r²SCAN gives orthorhombic NiSnTe (space group Pca2_1) a Ni 3d partial density of states at the Fermi level per eV per Ni atom of 0.20, a Sn 5s partial density of states at the Fermi level per eV per Sn atom of 0.027, a Sn 5p partial density of states at the Fermi level per eV per Sn atom of 0.12, a Te 5s partial density of states at the Fermi level per eV per Te atom of 0.009 and a Te 5p partial density of states at the Fermi level per eV per Te atom of 0.23.
r²SCAN gives Ba3Au2Si4 (space group C2/m) a Ba 5d partial density of states at the Fermi level per eV per Ba atom of 0.75, an Au 5d partial density of states at the Fermi level per eV per Au atom of 0.15 and a Si 3p partial density of states at the Fermi level per eV per Si atom of 0.62.
r2SCAN+rVV10 predicts that Bi3S4 (space group C2/m) has a Bi 6s partial density of states at the Fermi level per eV per Bi atom of 0.005, a Bi 6p partial density of states at the Fermi level per eV per Bi atom of 0.49 and a S 3p partial density of states at the Fermi level per eV per S atom of 0.072.
r²SCAN predicts that monoclinic Sc2HfP3 (space group C2/m) has a Sc 3d partial density of states at the Fermi level per eV per Sc atom of 0.33, a Hf 5d partial density of states at the Fermi level per eV per Hf atom of 0.47 and a P 3p partial density of states at the Fermi level per eV per P atom of 0.086.
r²SCAN gives orthorhombic Sc3Al (space group Immm) a Sc 3d partial density of states at the Fermi level per eV per Sc atom of 0.91 and an Al 3p partial density of states at the Fermi level per eV per Al atom of 0.29.
r²SCAN gives TiW3Fe8 (space group P3m1) a Ti 3d partial density of states at the Fermi level per eV per Ti atom of 1.32, a W 5d partial density of states at the Fermi level per eV per W atom of 1.20 and a Fe 3d partial density of states at the Fermi level per eV per Fe atom of 0.57.
r2SCAN+rVV10 gives monoclinic GaZr2Te4 (space group C2/m) a Ga 4s partial density of states at the Fermi level per eV per Ga atom of 0.046, a Ga 4p partial density of states at the Fermi level per eV per Ga atom of 0.16, a Zr 4d partial density of states at the Fermi level per eV per Zr atom of 0.97, a Te 5s partial density of states at the Fermi level per eV per Te atom of 0.006 and a Te 5p partial density of states at the Fermi level per eV per Te atom of 0.11.
r²SCAN predicts that hexagonal MgPd2Sb (space group P6_3/mmc) has a Pd 4d partial density of states at the Fermi level per eV per Pd atom of 0.19, a Sb 5s partial density of states at the Fermi level per eV per Sb atom of 0.028 and a Sb 5p partial density of states at the Fermi level per eV per Sb atom of 0.48.
r²SCAN predicts that tetragonal FeNiPt2 (space group P4/mmm) has a Fe 3d partial density of states at the Fermi level per eV per Fe atom of 0.66, a Ni 3d partial density of states at the Fermi level per eV per Ni atom of 1.89 and a Pt 5d partial density of states at the Fermi level per eV per Pt atom of 0.48.
r²SCAN gives rhombohedral La4Ir3 (space group R-3m) a La 5d partial density of states at the Fermi level per eV per La atom of 0.36, a La 4f partial density of states at the Fermi level per eV per La atom of 0.048 and an Ir 5d partial density of states at the Fermi level per eV per Ir atom of 0.17.
r²SCAN gives tetragonal ZrPd2Pt5 (space group I4/mmm) a Zr 4d partial density of states at the Fermi level per eV per Zr atom of 0.17, a Pd 4d partial density of states at the Fermi level per eV per Pd atom of 1.16 and a Pt 5d partial density of states at the Fermi level per eV per Pt atom of 1.11.
r2SCAN+rVV10 gives tetragonal Y5BiTe4 (space group I4/mmm) an Y 4d partial density of states at the Fermi level per eV per Y atom of 0.91, a Bi 6s partial density of states at the Fermi level per eV per Bi atom of 0.006, a Bi 6p partial density of states at the Fermi level per eV per Bi atom of 0.094, a Te 5s partial density of states at the Fermi level per eV per Te atom of 0.009 and a Te 5p partial density of states at the Fermi level per eV per Te atom of 0.083.
r2SCAN+rVV10 gives monoclinic Fr2Rb2CuO2 (space group C2/m) a Cu 3d partial density of states at the Fermi level per eV per Cu atom of 0.013 and an O 2p partial density of states at the Fermi level per eV per O atom of 0.028.
r²SCAN predicts that Ca2Cu2SbP (space group P-6m2) has a Ca 3d partial density of states at the Fermi level per eV per Ca atom of 0.12, a Cu 3d partial density of states at the Fermi level per eV per Cu atom of 0.007, a Sb 5s partial density of states at the Fermi level per eV per Sb atom of 0.001, a Sb 5p partial density of states at the Fermi level per eV per Sb atom of 0.026 and a P 3p partial density of states at the Fermi level per eV per P atom of 0.019.
r²SCAN gives orthorhombic La2Ru (space group Pnma) a La 5d partial density of states at the Fermi level per eV per La atom of 0.42, a La 4f partial density of states at the Fermi level per eV per La atom of 0.032 and a Ru 4d partial density of states at the Fermi level per eV per Ru atom of 0.13.
r²SCAN predicts that orthorhombic Sc2CoRhGa4 (space group Amm2) has a Sc 3d partial density of states at the Fermi level per eV per Sc atom of 0.72, a Co 3d partial density of states at the Fermi level per eV per Co atom of 1.04, a Rh 4d partial density of states at the Fermi level per eV per Rh atom of 0.39, a Ga 4s partial density of states at the Fermi level per eV per Ga atom of 0.034 and a Ga 4p partial density of states at the Fermi level per eV per Ga atom of 0.31.
r²SCAN predicts that monoclinic BaAg2Sn2 (space group C2/m) has a Ba 5d partial density of states at the Fermi level per eV per Ba atom of 0.38, an Ag 4d partial density of states at the Fermi level per eV per Ag atom of 0.064, a Sn 5s partial density of states at the Fermi level per eV per Sn atom of 0.041 and a Sn 5p partial density of states at the Fermi level per eV per Sn atom of 0.51.
r²SCAN gives hexagonal PuSi2 (space group P6/mmm) a Pu 6d partial density of states at the Fermi level per eV per Pu atom of 0.19, a Pu 5f partial density of states at the Fermi level per eV per Pu atom of 0.85 and a Si 3p partial density of states at the Fermi level per eV per Si atom of 0.087.
r²SCAN predicts that cubic Ti2WAl (space group Fm-3m) has a Ti 3d partial density of states at the Fermi level per eV per Ti atom of 1.03, a W 5d partial density of states at the Fermi level per eV per W atom of 0.36 and an Al 3p partial density of states at the Fermi level per eV per Al atom of 0.17.
r²SCAN gives V4Sn2CN (space group P-3m1) a V 3d partial density of states at the Fermi level per eV per V atom of 0.88, a Sn 5s partial density of states at the Fermi level per eV per Sn atom of 0.019, a Sn 5p partial density of states at the Fermi level per eV per Sn atom of 0.19, a C 2p partial density of states at the Fermi level per eV per C atom of 0.056 and a N 2p partial density of states at the Fermi level per eV per N atom of 0.082.
r²SCAN predicts that tetragonal CaCuP (space group I4_1md) has a Ca 3d partial density of states at the Fermi level per eV per Ca atom of 0.24, a Cu 3d partial density of states at the Fermi level per eV per Cu atom of 0.11 and a P 3p partial density of states at the Fermi level per eV per P atom of 0.27.
r²SCAN gives V12Au3Al (space group Pmmm) a V 3d partial density of states at the Fermi level per eV per V atom of 1.14, an Au 5d partial density of states at the Fermi level per eV per Au atom of 0.19 and an Al 3p partial density of states at the Fermi level per eV per Al atom of 0.19.
r²SCAN gives orthorhombic LaIrZn3 (space group Cmcm) a La 5d partial density of states at the Fermi level per eV per La atom of 0.75, a La 4f partial density of states at the Fermi level per eV per La atom of 0.10, an Ir 5d partial density of states at the Fermi level per eV per Ir atom of 0.36 and a Zn 3d partial density of states at the Fermi level per eV per Zn atom of 0.009.
r2SCAN+rVV10 predicts that tetragonal CsTlPbBi2 (space group I-4m2) has a Tl 6s partial density of states at the Fermi level per eV per Tl atom of 0.054, a Tl 6p partial density of states at the Fermi level per eV per Tl atom of 0.14, a Pb 6s partial density of states at the Fermi level per eV per Pb atom of 0.090, a Pb 6p partial density of states at the Fermi level per eV per Pb atom of 0.33, a Bi 6s partial density of states at the Fermi level per eV per Bi atom of 0.037 and a Bi 6p partial density of states at the Fermi level per eV per Bi atom of 0.32.